DFT results

Within DD-r²SCANH with spin-orbit coupling, K3AuO (No. 221) is found to have a calculated band gap Eg of 2.1 eV.

Sr4As2BrCl (No. 10) was studied in G0W0 with spin-orbit coupling, where its calculated band gap Eg equals 2.5 eV.